Simulation summary

crystal	space group	method	DOS at the Fermi level [states/eV per atom]
PdAuSb	P4/nmm	GGA-PBEsol	0.487